Simulation summary

At the HSE12 level, NbW$_{2}$Mo(110) (F$\bar{4}$3m, cubic) (4.5-Å-thick slab) (remark: doubtful: it includes the strain energy of another functional's geometry) shows a surface energy of 3.33 J/m^2.
According to r²SCAN+SOC, Pu(010) (Fddd, orthorhombic) (9.7-Å-thick slab) (remark: doubtful: it includes the strain energy of another functional's geometry) has a surface energy of 1.92 J/m^2.
According to HISS, Rh$_{6}$NiAl$_{5}$(010) (Cmmm, orthorhombic) (18.8-Å-thick slab) (remark: doubtful: it includes the strain energy of another functional's geometry) has a surface energy of 2.19 J/m^2.
According to r²SCAN+D3(BJ), the (100) surface of Au4In (I4/m) (9.9 Å film) has a surface energy of 1.22 J/m^2.
According to hybrid DFT (HSE06), Cd$_{2}$Hg$_{2}$STe$_{3}$(11$\bar{2}$0) (R3m, rhombohedral) (6.7-Å-thick slab) (remark: doubtful: it includes the strain energy of another functional's geometry) has a surface energy of 0.18 J/m^2.
According to r²SCAN+SOC, TaWAu(100) (P4/nmm, tetragonal) (6.6-Å-thick slab) has a surface energy of 2.72 J/m^2.
At the r²SCAN+D4 level, Fr$_{5}$HF$_{4}$(001) (I4/m, tetragonal) (6.1-Å-thick slab) shows a surface energy of 0.16 J/m^2.
According to MACE-MPA-0 (machine-learned potential), BaCuCrTe$_{3}$(010) (P2$_{1}$/m, monoclinic) (6.3-Å-thick slab) has a surface energy of 0.41 J/m^2.
According to hybrid DFT (HSE06), Li$_{2}$O(100) (P4$_{2}$/mnm, tetragonal) (10.7-Å-thick slab) has a surface energy of 0.88 J/m^2.
At the DFT (r2SCAN) level, NbVO$_{5}$(100) (P4/nmm, tetragonal) (16.9-Å-thick slab) shows a surface energy of 0.77 J/m^2.
At the r²SCAN+D3(BJ) level, BaAgCuSb$_{2}$(100) (P4/nmm, tetragonal) (4.7-Å-thick slab) shows a surface energy of 0.78 J/m^2.
According to r²SCAN+rVV10, CoCu$_{2}$Al$_{2}$(110) (I4mm, tetragonal) (8.4-Å-thick slab) (remark: doubtful: it includes the strain energy of another functional's geometry) has a surface energy of 1.65 J/m^2.
At the DFT (r2SCAN) level, the (100) surface of MgLaZn2In (I-4m2) (4.4 Å film) shows a surface energy of 1.06 J/m^2.
According to BEEF-vdW, the (100) surface of Sc5SiS5 (C2/m) (16.5 Å film) (remark: doubtful: it includes the strain energy of another functional's geometry) has a surface energy of 1.43 J/m^2.
At the HSE12s level, Ca$_{2}$Ir$_{2}$InSn$_{3}$(010) (Cm, monoclinic) (6.5-Å-thick slab) (remark: doubtful: it includes the strain energy of another functional's geometry) shows a surface energy of 1.18 J/m^2.
According to DFT (PBEsol), Co$_{4}$ZnGa$_{3}$(110) (P4/mmm, tetragonal) (4.0-Å-thick slab) has a surface energy of 1.87 J/m^2.
According to DFT (PBEsol), Y$_{2}$NiAs$_{2}$(11$\bar{2}$0) (P6$_{3}$/mmc, hexagonal) (8.1-Å-thick slab) has a surface energy of 1.50 J/m^2.
According to DFT (PBEsol), PbCd$_{4}$Te$_{5}$(100) (Imm2, orthorhombic) (4.6-Å-thick slab) has a surface energy of 0.21 J/m^2.
At the hybrid DFT (HSE06) level, SrOsO$_{3}$(001) (C2/m, monoclinic) (4.1-Å-thick slab) (remark: doubtful: it includes the strain energy of another functional's geometry) shows a surface energy of 0.85 J/m^2.
According to DFT (r2SCAN), Ta$_{2}$SnO$_{6}$(010) (C2/m, monoclinic) (7.7-Å-thick slab) has a surface energy of 0.61 J/m^2.
According to PET-OMAD-S (machine-learned potential), the (10-10) surface of Ga3Bi (P63/mmc) (17.1 Å film) has a surface energy of 0.34 J/m^2.
At the r²SCAN+SOC level, the (11-20) surface of Zr2NbCN2 (P-3m1) (9.6 Å film) (remark: doubtful: it includes the strain energy of another functional's geometry) shows a surface energy of 2.71 J/m^2.
According to hybrid DFT (HSE06), ScPtGa(010) (Pnma, orthorhombic) (4.3-Å-thick slab) (remark: doubtful: it includes the strain energy of another functional's geometry) has a surface energy of 1.63 J/m^2.
At the hybrid DFT (HSE06) level, Y$_{3}$Pd$_{3}$Ag$_{2}$(10$\bar{1}$1) (P6$_{3}$/mcm, hexagonal) (6.6-Å-thick slab) (remark: doubtful: it includes the strain energy of another functional's geometry) shows a surface energy of 1.20 J/m^2.